1. tetragonal La₂ScCu₂ in P4/mbm, no. 127: r²SCAN resistivity times mean free path along worst axis 19.0 ×10⁻¹⁶ Ω m²
2. monoclinic Ti₂Cr₄Ge₃C₃ in C2/c, no. 15: r²SCAN resistivity times mean free path along worst axis 40.9 ×10⁻¹⁶ Ω m²